- gaseous (benzene)(1,3-cyclohexadiene)ruthenium (Ru(C6H6)(chd)), Ru atom (bonded to 10 C), free molecule: PBEsol ΔSCF on r2SCAN+rVV10 geometries (remark: its lab check passed, but lacked some of these elements; its calibration, in a metal, may not carry over; less sure for a transition metal in a compound) Ru 3d5/2 XPS binding energy on the vacuum scale with single-line experimental calibration 285.33 eV
- Mg-doped wurtzite ZnO with Mg on 4.17% of cation sites, stress-free, Zn46Mg2O48 SQS supercell, one configuration: DFT (LDA) (remark: not checked against measurements) longitudinal bulk acoustic wave velocity along the c axis, open circuit 6.61 km/s
- isolated neutral Zn–Sn atom pair, most stable electronic state found, E = 0 for the dissociated atoms: scalar-relativistic ωB97M-V (remark: not checked against measurements) interatomic potential energy U(r) at r = 0.3 Å 9244.8 eV, interatomic potential energy U(r) at r = 0.35 Å 6199.3 eV, interatomic potential energy U(r) at r = 0.4 Å 4350.2 eV, interatomic potential energy U(r) at r = 0.45 Å 3111.6 eV, interatomic potential energy U(r) at r = 0.5 Å 2213.1 eV, interatomic potential energy U(r) at r = 0.6 Å 1190.6 eV
- the gas-phase dissociation SbH2(NH2) → SbH2 + NH2: r2SCAN-D4//ωB97X-D3(BJ) (remark: not checked against measurements) dissociation energy at 0 K 2.36 eV
- (2×1)-reconstructed Si(100) carrying one Cl on every dimer atom, etch step Cl(g) → Cl (on its neighbour Si), with the surface's Ge-Si (the named bond) parted (the first reaction of Cl• near the Ge-Si dimer bond of (*Si)2(*SiCl)GeCl; Ge in place of the reacting Si atom), 1.18 nm^2 surface supercell: r2SCAN+rVV10 (remark: the path was followed in a higher electronic state; without the halogen atom's spin-orbit coupling) zero-point energy correction to the reaction energy, from separated reactants to product 0.03 eV
- adsorbed AlCl3 on amorphous Ta2O5 at an OH coverage of 4.7 groups per nm², coverage 0.79 × 10¹⁴ cm⁻², molecular state: HSE06-D3//r2SCAN+rVV10 (remark: not checked against measurements; partly dissociated, with a bond stretched by over 18%; one small patch, and a learned potential made the glass; counts from the monomer, though the vapour can be largely dimers; the surface is metastable, as it has a lower form) electronic adsorption energy ΔE_ads, exothermic negative -2.81 eV
- clean Cu(111), reaction HfCp(NMe2)3 → C11H22HfN3* + H* (by C-H scission; HfCp(NMe2)3 = (cyclopentadienyl)tris(dimethylamido)hafnium) at a full inhibitor layer of aniline (bound by aniline → C6H6N* + ½ H2; 5.4 per nm²), less one molecule per cell,, simulation cell cross-section 1.48 nm²: optB88-vdW//r2SCAN+rVV10 (remark: not checked against measurements; a product has no bond to the surface, and might desorb) adsorbed-product state energy with respect to the isolated reactants -0.04 eV
- ZnInGaO4 (R3m, rhombohedral), germanium at the zinc position (Ge_Zn), ordered cell, q = +2, no phonon-electron scattering, isotropic average: r2SCAN + T-matrix and Boltzmann transport (remark: this method missed its lab check on dopants that give free carriers; the defect's scattering is probably a little low; the real, disordered material conducts heat much less well) phonon thermal conductivity at 300 K and a defect density of 1 × 10¹⁷ cm⁻³ 24.8 W/(m K), phonon heat conductivity for 1 × 10¹⁸ defects per cubic centimetre at 300 K 24.7 W/(m K), 300 K lattice thermal conductivity at a defect density of 1E19 cm-3 24.2 W/(m K), phonon thermal conductivity at 300 K and a defect density of 1 × 10²⁰ cm⁻³ 20.9 W/(m K), κ_L at 300 K with 1 × 10²¹ defects/cm³ 13.0 W/(m K)
- initially unpassivated platinum (111) surface with oxygen adsorbed to an areal density of 7.5 atoms/nm², 0.80 nm^2 surface supercell: r2SCAN+rVV10 (remark: a rebuilt layer, which a real surface needn't reach; r2SCAN+rVV10's magnetism here may be an artefact) mean QTAIM (Bader) atomic charge in the starting surface, surface Pt subsequently bonded to 1 added O -0.05 e, average Bader charge on surface Pt atoms with 1 added O, after surface modification 0.27 e, ⟨d(Pt–Pt)⟩ of the intact back bonds before modification for surface Pt bonded to 1 of the added O atoms 2.782 Å, mean d(Pt–Pt) of intact back bonds, post-modification, surface Pt with 1 added O 2.804 Å
- a-In-Zn-O (cation ratio In:Zn = 1:5), Zn atom (neighbours O at 1.92, 2.00 and 2.06 Å; H at 1.63 Å; nearest metal Zn at 2.58 Å; 1.63 Å from the defect) at an O vacancy holding one H (charge +1; as H on metal; the missing O was bonded to 4 Zn; nearest metals Zn at 1.9 Å, Zn at 2.0 Å, Zn at 2.0 Å, Zn at 2.8 Å and Zn at 3.1 Å): HSE06 on r2SCAN geometries (remark: such values missed their lab check; a learned potential made the glass) C_Q (e²qQ/h) of ⁶⁷Zn 18.2 MHz, EFG asymmetry parameter η 0.31
- 5-layer stack of WSe2 in AbA BaB CbC BaB AbA stacking, site letters run upward through the stack, cations lowercase and anions uppercase: DFT (LDA) (remark: not checked against measurements) difference in mean electrostatic potential at the atomic sites (layer 2 minus layer 1, counted from the bottom) 14.3 mV, difference in mean electrostatic potential at the atomic sites (layer 3 minus layer 2, counted from the bottom) 61.9 mV, difference in mean electrostatic potential at the atomic sites (layer 4 minus layer 3, counted from the bottom) -61.9 mV, difference in mean electrostatic potential at the atomic sites (layer 5 minus layer 4, counted from the bottom) -14.3 mV
- CsCl-type MgAg: TASK (remark: not checked against measurements) resistivity–mean free path product, constant-λ approximation 9.41 ×10⁻¹⁶ Ω m²
- AuSb2 (Pa-3), r2SCAN structure: HSE06 + Boltzmann transport with a constant relaxation time (remark: the same calculation in r2SCAN missed its lab check on Hall coefficients for a constant mean free path) ordinary low-field Hall coefficient R_H at 295 K (negative for electrons) -2.67 ×10⁻¹⁰ m³/C
- h-BN, hydrogen-hydrogen pair (H_i–H_i), at the measured lattice, charge -1, spin 1/2, about C2h symmetry, nucleus: B with 1 H at 1.41 Å and 3 N at 1.49 to 1.50 Å, 1.41 Å from the atom with the most spin, mean of 2 alike: PBEsol on HSE06 geometries (remark: this charge is never the stable one) ¹¹B isotropic HFCC 43.3 MHz, dipolar hyperfine coupling T of ¹¹B (A∥ = a_iso + 2T) 15.2 MHz, ¹¹B quadrupolar coupling constant C_Q 1.30 MHz, Voronoi spin population of the atom 0.111 electrons
- SiF4 adsorbed at the bare (100) face of cubic TaN, distorted, coverage 0.65 × 10¹⁴ cm⁻², molecular state: r2SCAN+rVV10 (remark: partly dissociated, with a bond stretched by over 18%; the thin slab distorts; the surface is metastable, as it has a lower form) deformation energy of the surface 0.55 eV, E(adsorbate in adsorbed geometry) − E(relaxed free adsorbate) 6.05 eV, interaction energy (E_int) of the distorted fragments, adsorbate and surface -8.59 eV, E_ads,nl (nonlocal dispersion part of the adsorption energy) -0.40 eV, zero-point vibrational energy difference upon adsorption -0.02 eV, maximum adsorbate vibrational wavenumber (harmonic approximation) 869 cm⁻¹
- amorphous In-Ga-Zn-O (In:Ga:Zn = 1:4:1), O atom (bonded to 1 In and 2 Ga at 1.81 to 2.12 Å), defect-free, melt-quenched sample 2: LAK on r2SCAN geometries (remark: such values missed their lab check; a learned potential made the glass) ¹⁷O quadrupole coupling C_Q (eQV_zz/h) 4.90 MHz